{"compound": "InMnGaF6", "space_group": "P312", "method": "DFT (PBEsol)", "hole eff. mass (directional harmonic avg.) [m_e]": 3.207, "maximum site-projected spin moment [μ_B]": 4.550, "magnetocrystalline anisotropy energy (positive for an easy axis) [meV atom⁻¹]": 0.001, "magnetocrystalline anisotropy energy per unit volume (positive values favor an easy axis) [MJ/m³]": 0.012, "orbital magnetic moment μ_L of the most magnetic species [μ_B]": 0.001}